{"compound": "amorphous Si3N4 with 4.3 NH2 and 4.3 NH per nm²", "system": "MoO2Cl2 adsorbed on a full inhibitor layer of HCOOH (bound by HCOOH + NH2* → CHO2* + NH3; 4.3 per nm²), less one molecule per cell,, 1.16 nm² cell", "method": "optB88-vdW//r²SCAN+rVV10", "remark": "not checked against measurements; one patch of a glass that a learned potential made; the slab has a lower form", "molecular adsorption energy (negative if bound) [eV]": -1.09}
{"compound": "amorphous SiO2 with 4.1 OH per nm²", "system": "(benzene)(1,3-cyclohexadiene)ruthenium adsorbed on a full inhibitor layer of (dimethylamino)trimethylsilane (bound by SiMe3(NMe2) + H* → SiC3H9* + C2H7N; 2.8 per nm²), less one molecule per cell,, 1.45 nm² cell", "method": "rev-vdW-DF2//r²SCAN+rVV10", "remark": "not checked against measurements; one patch of a glass that a learned potential made; the slab has a lower form", "molecular adsorption energy (negative if bound) [eV]": -0.59}
{"compound": "Cu(111) (clean surface)", "system": "RuO4 adsorbed on a full inhibitor layer of pyrrole (bound by pyrrole → C4H4N* + ½ H2; 4.0 per nm²), 1.48 nm² cell", "method": "rev-vdW-DF2//r²SCAN+rVV10", "remark": "not checked against measurements", "molecular adsorption energy (negative if bound) [eV]": -2.30}
{"compound": "clean TiN(100)", "system": "bis(cyclopentadienyl)dihydridomolybdenum adsorbed on a full inhibitor layer of bis(dimethylamino)dimethylsilane (bound by SiMe2(NMe2)2 → SiC4H12N* + C2H6N*; 1.1 per nm²), 1.78 nm² cell", "method": "rev-vdW-DF2//r²SCAN+rVV10", "remark": "not checked against measurements; its electronic state is in doubt", "molecular adsorption energy (negative if bound) [eV]": -0.59}
{"compound": "Ru(0001) (clean surface)", "system": "HfCl4 adsorbed on a full inhibitor layer of butanethiol (bound by BuSH → C4H9S* + ½ H2; 5.7 per nm²), 1.57 nm² cell", "method": "optB88-vdW//r²SCAN+rVV10", "remark": "not checked against measurements", "molecular adsorption energy (negative if bound) [eV]": -0.48}
{"compound": "W(110) (clean surface)", "system": "trichloro(cyclopentadienyl)hafnium adsorbed on a full inhibitor layer of acetylacetone (enol) (bound by Hacac → C5H7O2* + ½ H2; 2.7 per nm²), less one molecule per cell,, 1.48 nm² cell", "method": "rev-vdW-DF2//r²SCAN+rVV10", "remark": "not checked against measurements", "molecular adsorption energy (negative if bound) [eV]": -2.18}
{"compound": "bare Mo(110)", "system": "bis(tert-butylimido)bis(dimethylamido)molybdenum adsorbed, 1.54 nm² cell", "method": "optB88-vdW//r²SCAN+rVV10", "remark": "not checked against measurements", "molecular adsorption energy (negative if bound) [eV]": -4.65}
{"compound": "OH-terminated amorphous HfO2 (6.7 OH nm⁻²)", "system": "tricarbonyl(trimethylenemethane)ruthenium adsorbed on a full inhibitor layer of butylphosphonic acid (bound by BuPO3H2 + OH* → PC4H10O3* + H2O; 3.3 per nm²), less one molecule per cell,, 1.19 nm² cell", "method": "r²SCAN+rVV10", "remark": "not checked against measurements; one patch of a glass that a learned potential made", "molecular adsorption energy (negative if bound) [eV]": -0.77}
{"compound": "amorphous Al2O3 with 7.2 OH per nm²", "system": "Mo(C6H6)2 adsorbed on a full inhibitor layer of acetylacetone (enol) (bound by Hacac + OH* → C5H7O2* + H2O; 3.6 per nm²), 1.11 nm² cell", "method": "rev-vdW-DF2//r²SCAN+rVV10", "remark": "not checked against measurements; a structure isn't fully relaxed; one patch of a glass that a learned potential made; the slab has a lower form", "molecular adsorption energy (negative if bound) [eV]": -0.58}